DFT results

[DFT-PBEsol] a single In adatom at a close-packed step of Ag(100) (remark: the same calculation in r2SCAN+rVV10 missed its lab check on metal adatoms): energy change on adsorbing a free atom at the step's foot (negative if bound) = -3.125 eV
[RPBE] single Mg adatom at an A step (with a square microfacet) of Pd(111) (remark: the same calculation in r2SCAN+rVV10 missed its lab check on metal adatoms; the slab's magnetism may be an artefact): energy change on adsorbing a free atom at the step's foot (negative if bound) = -2.999 eV
[r2SCAN+rVV10] a single Fe adatom at an A step (with a square microfacet) of Ni(111) (remark: this method missed its lab check on metal adatoms): energy change on adsorbing a free atom at the step's foot (negative if bound) = -4.876 eV
[DFT-PBEsol] single Rh adatom at an A step (with a square microfacet) of Hf(0001) (remark: the same calculation in r2SCAN+rVV10 missed its lab check on metal adatoms): energy change on adsorbing a free atom at the step's foot (negative if bound) = -8.325 eV
[r2SCAN+rVV10] single Mn adatom at an A step (with a square microfacet) of Re(0001) (remark: this method missed its lab check on metal adatoms; functionals disagree on its spin): energy change on adsorbing a free atom at the step's foot (negative if bound) = -4.172 eV
[r2SCAN+rVV10] Pd monomer at a close-packed step on Al(100) (remark: this method missed its lab check on metal adatoms): energy change on adsorbing a free atom at the step's foot (negative if bound) = -5.575 eV
[r2SCAN+rVV10] Pt monomer at a close-packed step on W(110) (remark: this method missed its lab check on metal adatoms; the slab's magnetism may be an artefact): energy change on adsorbing a free atom at the step's foot (negative if bound) = -7.180 eV
[RPBE] single Ir adatom at an Co-substituted B-type step of Ir(111), with every second edge atom replaced by Co (remark: the same calculation in r2SCAN+rVV10 missed its lab check on metal adatoms; the adatom is metastable, as it's lower once it enters or rearranges the surface; the added element's arrangement is assumed): energy change on adsorbing a free atom at the step's foot (negative if bound) = -5.562 eV
[DFT-PBEsol] Cu/Mg(0001) (single adatom, B step, triangular microfacet) (remark: the same calculation in r2SCAN+rVV10 missed its lab check on metal adatoms; the adatom is metastable, as it's lower once it enters or rearranges the surface): energy change on adsorbing a free atom at the step's foot (negative if bound) = -3.508 eV
[DFT-PBEsol] single Mn adatom at an A step (with a square microfacet) of Pt(111) (remark: the same calculation in r2SCAN+rVV10 missed its lab check on metal adatoms): energy change on adsorbing a free atom at the step's foot (negative if bound) = -5.315 eV
[DFT-PBEsol] single Nb adatom at an A step (with a square microfacet) of Os(0001) (remark: the same calculation in r2SCAN+rVV10 missed its lab check on metal adatoms): energy change on adsorbing a free atom at the step's foot (negative if bound) = -8.999 eV